Calculated properties

Crystal  System  Functional  Remark  Result
a-SiO₂ (4.1 OH/nm²)  reaction Ru(tmm)(CO)3 → Ru(tmm)(CO)2* + CO (Ru(tmm)(CO)3 = tricarbonyl(trimethylenemethane)ruthenium) at a full inhibitor layer of butyltrihydroxysilane (bound by Si(nBu)(OH)3 + H* → SiC4H11O2* + H2O; 2.8 per nm²), less one molecule per cell,, cell footprint 1.45 nm²  HSE06-D3(BJ)//r2SCAN+rVV10  not checked against measurements; one patch of a glass that a learned potential made; the slab has a lower form  ΔE‡ relative to the separated reactants 1.16 eV; energy barrier with respect to the adsorbed state 1.82 eV; change in transition-state energy due to the inhibitor (inhibited − uninhibited, most favorable site on each) 0.21 eV; reaction energy from the separated reactants to the adsorbed products 1.05 eV; reaction energy between isolated reactants and isolated products 1.21 eV
amorphous Si₃N₄ with surface densities of 4.3 NH₂ and 4.3 NH per nm²  reaction [C2H3O2]* + WF6 → F* + [C2H3O2]WF5 at a full inhibitor layer of acetic acid (bound by AcOH + NH2* → C2H3O2* + NH3; 4.3 per nm²), cell footprint 1.16 nm²  HSE06-D3(BJ)//r2SCAN+rVV10  not checked against measurements; a higher saddle may lie on the way; from a constrained structure, not a true saddle; its edge-sharing tetrahedra may be unusually reactive; one patch of a glass that a learned potential made; the slab has a lower form  ΔE‡ relative to the separated reactants 1.02 eV; energy barrier with respect to the adsorbed state 1.53 eV
amorphous HfO2 with 6.7 OH per nm²  reaction [CH3O3S]* + Hf(NMe2)4 → NMe2* + [CH3O3S]Hf(NMe2)3* (Hf(NMe2)4 = tetrakis(dimethylamido)hafnium) at a full inhibitor layer of methanesulfonic acid (bound by MeSO3H + OH* → CH3SO3* + H2O; 4.2 per nm²), less one molecule per cell,, 1.19 nm² cell  HSE06-D3(BJ)//r2SCAN+rVV10  not checked against measurements; from a constrained structure, not a true saddle; one patch of a glass that a learned potential made; the reference layer relaxed to a lower form  ΔE‡ relative to the separated reactants -0.16 eV; energy barrier with respect to the adsorbed state 0.87 eV
Si₂₈B₂₄N₅₄C₈H₁₀ model of amorphous SiBCN with 8 at.% hydrogen  reaction B-C + NH3 → B-NH2 + H-C of one molecule with one B-C bond, typical-bond average, N = 3  r2SCAN on r2SCAN+rVV10 geometries  barely checked against measurements; the glass is a bond-switching model; this glass's gap and easiest reactions may be those of defects; probably about 0.2 eV too low, to judge by coupled cluster on molecules  energy of the transition state with respect to the separated reactants (free molecule and glass) 2.08 eV
a-Al₂O₃ (7.2 OH/nm²)  reaction O-H* + MoO2Br2 → O-MoO2Br* + HBr at a full inhibitor layer of (dimethylamino)trimethylsilane (bound by SiMe3(NMe2) + H* → SiC3H9* + C2H7N; 2.7 per nm²), less one molecule per cell,, cell footprint 1.11 nm²  ωB97M-V//r2SCAN+rVV10  not checked against measurements; one patch of a glass that a learned potential made; the slab has a lower form  ΔE‡ relative to the separated reactants -0.68 eV; energy barrier with respect to the adsorbed state 0.75 eV; change in transition-state energy due to the inhibitor (inhibited − uninhibited, most favorable site on each) 0.25 eV; reaction energy from the separated reactants to the adsorbed products -0.99 eV; reaction energy between isolated reactants and isolated products -0.55 eV
TiN (100), bare  reaction [C5H7O2]* + Ru(tmm)(CO)3 → [C5H7O2]Ru(tmm)(CO)2* + CO (Ru(tmm)(CO)3 = tricarbonyl(trimethylenemethane)ruthenium) at a full inhibitor layer of acetylacetone (enol) (bound by Hacac → C5H7O2* + ½ H2; 3.4 per nm²), cell footprint 1.78 nm²  r2SCAN+rVV10  not checked against measurements; from a constrained structure, not a true saddle  ΔE‡ relative to the separated reactants 4.68 eV
ZrO₂ (amorphous)  reaction Zr-O + NH3 → Zr-NH2 + H-O of one molecule with one Zr-O bond, scission of a representative 2.02 Å bond, with 7 O around the attacked zirconium and 3 Zr around the leaving oxygen, whose other bonds lie 107° and 145° from it  PBE0-D3(BJ) on r2SCAN+rVV10 geometries  barely checked against measurements; a learned potential made the glass; other bonds change too; probably about 0.2 eV too low, to judge by coupled cluster on molecules; the search is unsure in glasses with a metal; the attacked bond doesn't fully break  energy of the transition state with respect to the separated reactants (free molecule and glass) 2.68 eV
bare Ru(0001) slab  reaction Ru(EtCp)2 → C14H17Ru* + H* (by C-H scission; Ru(EtCp)2 = bis(ethylcyclopentadienyl)ruthenium) at a full inhibitor layer of pentanenitrile (bound by BuCN → C5H8N* + ½ H2; 2.5 per nm²), less one molecule per cell,, cell footprint 1.57 nm²  rev-vdW-DF2//r2SCAN+rVV10  not checked against measurements  ΔE‡ relative to the separated reactants 0.16 eV; energy barrier with respect to the adsorbed state 0.92 eV; change in transition-state energy due to the inhibitor (inhibited − uninhibited, most favorable site on each) 1.99 eV; reaction energy from the separated reactants to the adsorbed products -0.68 eV
bare W(110) slab  reaction MoF6 → MoF5* + F* at a full inhibitor layer of pyridine (bound by pyridine → C5H4N* + ½ H2; 4.7 per nm²), cell footprint 1.48 nm²  r2SCAN+rVV10  not checked against measurements; from a constrained structure, not a true saddle; other bonds change too; the inhibitors move aside, over an unknown barrier; the top may be a constrained point on the way into the layer  ΔE‡ relative to the separated reactants -0.80 eV; change in transition-state energy due to the inhibitor (inhibited − uninhibited, most favorable site on each) 2.44 eV
BPSG with an atomic ratio B:P:Si = 3:2:14 (modeled as Si₂₈B₆P₄O₇₅)  reaction B-O + HF → B-F + H-O of one molecule with one B-O bond, single site picked for low TS energy, d(B–O) = 1.36 Å, attacked B coordination 3 O, leaving O coordination 1 B + 1 Si, ∠B–O–Si = 139°  r2SCAN+rVV10  barely checked against measurements; the glass is a bond-switching model; probably about 0.2 eV too low, to judge by coupled cluster on molecules; the attacked bond doesn't fully break  energy of the transition state with respect to the separated reactants (free molecule and glass) 0.51 eV; ETS − E(lowest state of the molecule beside the bond) 1.01 eV
amorphous Ta2O5 with 4.7 OH per nm²  reaction [C6H5N]H* + Ru(EtCp)2 → [C6H5N]Ru(EtCp)* + EtCpH (Ru(EtCp)2 = bis(ethylcyclopentadienyl)ruthenium) at a full inhibitor layer of aniline (bound by aniline + OH* → C6H6N* + H2O; 3.9 per nm²), 1.27 nm² cell  rev-vdW-DF2//r2SCAN+rVV10  not checked against measurements; a higher saddle may lie on the way; a spectator ligand has slipped on or left its metal; an unconfirmed saddle; one patch of a glass that a learned potential made; the slab has a lower form  ΔE‡ relative to the separated reactants 3.22 eV; energy barrier with respect to the adsorbed state 3.87 eV
bare Mo(110) slab  reaction Mo(NMe2)4 → Mo(NMe2)3* + NMe2* (Mo(NMe2)4 = tetrakis(dimethylamido)molybdenum) at a full inhibitor layer of acetylacetone (enol) (bound by Hacac → C5H7O2* + ½ H2; 3.3 per nm²), cell footprint 1.54 nm²  rev-vdW-DF2//r2SCAN+rVV10  not checked against measurements; from a constrained structure, not a true saddle; the inhibitors move aside, over an unknown barrier  ΔE‡ relative to the separated reactants 4.54 eV; energy barrier with respect to the adsorbed state 5.16 eV; change in transition-state energy due to the inhibitor (inhibited − uninhibited, most favorable site on each) 8.39 eV
amorphous WO₃ with 4.1 OH/nm² (model of the native oxide on W)  reaction [C4H12NSi]H* + MoCl5 → [C4H12NSi]MoCl4* + HCl at a full inhibitor layer of bis(dimethylamino)dimethylsilane (bound by SiMe2(NMe2)2 + 2 H* → SiC4H13N* + C2H7N; 2.0 per nm²), cell footprint 1.46 nm²  rev-vdW-DF2//r2SCAN+rVV10  not checked against measurements; one patch of a glass that a learned potential made; other bonds change too; the reference layer relaxed to a lower form  ΔE‡ relative to the separated reactants -0.24 eV; energy barrier with respect to the adsorbed state 0.36 eV
hydrogenated a-SiCN containing 21 atom % H (Si₄₆N₃₂C₂₆H₂₈ supercell)  reaction Si-N + HF → Si-F + H-N of one molecule with one Si-N bond, attack on Si bonded to 2 N and 2 C, at one 1.81 Å bond chosen for a low-energy TS, the leaving N linking 3 Si with angles of 95° and 130° to that bond  r2SCAN on r2SCAN+rVV10 geometries  barely checked against measurements; the glass is a bond-switching model; this glass's gap and easiest reactions may be those of defects; probably about 0.2 eV too low, to judge by coupled cluster on molecules; the highest of 2 saddles  energy of the transition state with respect to the separated reactants (free molecule and glass) -0.03 eV; ETS − E(lowest state of the molecule beside the bond) 0.11 eV
amorphous organosilicate dielectric (SiCOH) averaging 0.33 methyl groups per silicon atom (simulated as Si₃₀C₁₀O₅₅H₃₀)  reaction Si-O + HCl → Si-Cl + H-O of one molecule with one Si-O bond, single typical site: bond length 1.62 Å, Si under attack with 4 O neighbors, departing O with 2 Si neighbors and a bond angle of 132°  rev-vdW-DF2 on r2SCAN+rVV10 geometries  barely checked against measurements; the glass is a bond-switching model; probably about 0.2 eV too low, to judge by coupled cluster on molecules; the highest of 2 saddles  energy of the transition state with respect to the separated reactants (free molecule and glass) 1.41 eV; ETS − E(lowest state of the molecule beside the bond) 1.72 eV
amorphous Si₄₀O₇₀ (SiOₓ, x = 1.75)  reaction Si-O + NH3 → Si-NH2 + H-O of one molecule with one Si-O bond, single reaction site picked for a low TS: breaking bond 1.63 Å, first shell of attacked Si 4 O, first shell of leaving O 2 Si, angle at leaving atom 137°  r2SCAN on r2SCAN+rVV10 geometries  barely checked against measurements; the glass is a bond-switching model; probably about 0.2 eV too low, to judge by coupled cluster on molecules  energy of the transition state with respect to the separated reactants (free molecule and glass) 0.61 eV; ETS − E(lowest state of the molecule beside the bond) 1.01 eV